First-principles data

tungsten diarsenide (WAs<sub>2</sub>) (I4/mmm) / LDA (VWN)+SOC (remark: doubtful) / ⟨v<sub>F</sub>⟩: 5.036 10⁵ m/s
B2 MoTa / revTPSS (remark: doubtful) / ⟨v<sub>F</sub>⟩: 7.804 10⁵ m/s
NiRhCuAl (F-43m) / GGA-PBE / ⟨v<sub>F</sub>⟩: 3.346 10⁵ m/s
FeRuTi<sub>2</sub> (P4/mmm) / r²SCAN / ⟨v<sub>F</sub>⟩: 4.450 10⁵ m/s
ordered HfSi<sub>0.5</sub>Ge<sub>0.5</sub> (Pmmm) / GGA-PBE (remark: doubtful) / ⟨v<sub>F</sub>⟩: 4.397 10⁵ m/s
ordered Cd<sub>0.5</sub>Hg<sub>0.5</sub>S<sub>0.5</sub>Te<sub>0.5</sub> (P4/mmm), cell parameters taken from GeHgSTe / GGA-PBE (remark: doubtful) / ⟨v<sub>F</sub>⟩: 7.475 10⁵ m/s
Bi<sub>2</sub>CuSn (Pm) / DFT-LDA (remark: doubtful) / ⟨v<sub>F</sub>⟩: 8.622 10⁵ m/s
SnTa<sub>2</sub>Zn (Pmmm), (001) biaxial strain, ε = -0.8% / SCAN (remark: doubtful) / ⟨v<sub>F</sub>⟩: 4.723 10⁵ m/s
BiNi<sub>2</sub>Sn (P-6m2), cell parameters taken from Cu<sub>2</sub>SnBi / GGA-PBEsol (remark: doubtful) / ⟨v<sub>F</sub>⟩: 5.903 10⁵ m/s
L12 Fe<sub>3</sub>Pd (Pm-3m) / revPBE (remark: doubtful) / ⟨v<sub>F</sub>⟩: 2.722 10⁵ m/s
NiPt (P-6m2), cell parameters taken from NiAg / r²SCAN (remark: doubtful) / ⟨v<sub>F</sub>⟩: 2.845 10⁵ m/s
titanium disulphide (TiS<sub>2</sub>) (P-3m1), (0001) biaxial strain, ε = +1.5% / PW91 / ⟨v<sub>F</sub>⟩: 2.994 10⁵ m/s
L10 MnPd / GGA-PBEsol (remark: not the ground state) / ⟨v<sub>F</sub>⟩: 5.669 10⁵ m/s / spin polarisation near the Fermi level: -36.55 % / maximum site-projected spin moment: 3.775 μB; vs experimental value: MnPd (CuAuI type, P4/mmm): ordered moment = 4.4 μB (for Mn, 298 K, neutron diffraction)
FeNi<sub>2</sub>Rh (P3m1) / GGA-PBE / ⟨v<sub>F</sub>⟩: 2.182 10⁵ m/s / spin polarisation near the Fermi level: -45.68 % / maximum site-projected spin moment: 2.757 μB / directionally averaged bare plasma frequency: 5.235 eV / bare in-plane plasma frequency ω<sub>p</sub>,ab: 5.758 eV / ρ<sub>0λ</sub> averaged over transport directions: 7.490 10⁻¹⁶ Ω m²
delta′-NbN (P63/mmc) / r²SCAN (remark: doubtful) / ⟨v<sub>F</sub>⟩: 4.554 10⁵ m/s
BaAs2 (P6/mmm), on the lattice of BaSi2 / PBE+D3 (remark: doubtful) / ⟨v<sub>F</sub>⟩: 6.958 10⁵ m/s
Cu<sub>2</sub>Pt (P-3m1) / vdW-DF-cx (remark: doubtful) / ⟨v<sub>F</sub>⟩: 8.578 10⁵ m/s
silver gallate (AgGaO<sub>2</sub>) (P4/mmm) / optB86b-vdW+U / ⟨v<sub>F</sub>⟩: 1.992 10⁵ m/s
hexagonal manganese monotelluride, (0001) biaxial strain, ε = -3% / DFT-LDA / ⟨v<sub>F</sub>⟩: 3.523 10⁵ m/s / maximum site-projected spin moment: 4.072 μB / energy difference ΔE with respect to the unstrained lattice: 11.18 meV per atom / avg. in-plane stress (+ = tension): -2.878 GPa; vs experimental value: unstrained MnTe (NiAs type, P63/mmc): ordered moment = 5 μB (for Mn)
CsGe (Cmcm) / TPSS (remark: doubtful) / ⟨v<sub>F</sub>⟩: 2.643 10⁵ m/s
Mn<sub>2</sub>PdPt (Pmmm) / GGA-PBEsol (remark: not the ground state; doubtful) / ⟨v<sub>F</sub>⟩: 5.695 10⁵ m/s
CaSnBi2 (P4/mmm) / AM05 (remark: doubtful) / ⟨v<sub>F</sub>⟩: 8.155 10⁵ m/s
wolfram (W) / revPBE / ⟨v<sub>F</sub>⟩: 7.812 10⁵ m/s
zirconium(IV) selenide (ZrSe<sub>2</sub>) (Fm-3m) / vdW-DF-cx / ⟨v<sub>F</sub>⟩: 3.118 10⁵ m/s